{"formula": "amorphous SiO2 with 1.4 free OH per nm²", "case": "ligand transfer O* + COF2 → O-COF* + F*, which hands F to a top Si atom (originally bonded to 4 O), 1.45 nm² cell", "xc": "transition-state theory on ωB97M-V//r2SCAN+rVV10", "remark": "not checked against measurements; one patch of a glass that a learned potential made; the site is in a strained three-membered ring; the surface is metastable, as it has a lower form", "log10 of the pseudo-first-order rate constant in s⁻¹ per free site, from the gas at 1 Torr and 150 °C": -11.7, "log10 of the pseudo-first-order rate constant in s⁻¹ per free site, from the gas at 1 Torr and 250 °C": -9.2, "log10 of the pseudo-first-order rate constant in s⁻¹ per free site, from the gas at 1 Torr and 350 °C": -7.6, "log10(k/s⁻¹) from the adsorbed state at 150 °C": -4.8, "log10(k/s⁻¹) from the adsorbed state at 250 °C": -1.7, "log10(k/s⁻¹) from the adsorbed state at 350 °C": 0.4}
{"formula": "bare Ge(111), with adatoms and rest atoms (2×2)", "case": "etch step COF2(g) → COF (on 1 Ge) + F (on 1 Ge) (COF2 breaking its C-F bond), 1.66 nm² cell", "xc": "transition-state theory on r2SCAN+rVV10", "remark": "not checked against measurements; other bonds change too", "common logarithm of the rate in s⁻¹ per empty site for crossing the barrier from the gas at 1 Torr and 25 °C": 2.5, "common logarithm of the rate in s⁻¹ per empty site for crossing the barrier from the gas at 1 Torr and 250 °C": 2.0, "common logarithm of the rate in s⁻¹ per empty site for crossing the barrier from the gas at 1 Torr and 600 °C": 2.0}
{"formula": "Si(110) surface with each topmost Si atom bonded to one H atom", "case": "etch step (*Si)(*SiH)2Si• + C2F6(g) → (*Si)(*SiH)2SiF + CF3(CF2)(g) (the dangling bond taking F from C2F6), 1.25 nm² supercell", "xc": "transition-state theory on rev-vdW-DF2//r2SCAN+rVV10", "remark": "r2SCAN+rVV10 missed its lab check on barriers; semilocal DFT tends to lower or remove radicals' barriers", "common logarithm of the rate in s⁻¹ per empty site for crossing the barrier from the gas at 1 Torr and 25 °C": -9.9, "common logarithm of the rate in s⁻¹ per empty site for crossing the barrier from the gas at 1 Torr and 250 °C": -4.6, "common logarithm of the rate in s⁻¹ per empty site for crossing the barrier from the gas at 1 Torr and 600 °C": -1.6, "log10(k/s⁻¹) for barrier crossing from the adsorbed state at 25 °C": -1.0, "log10(k/s⁻¹) for barrier crossing from the adsorbed state at 250 °C": 5.0}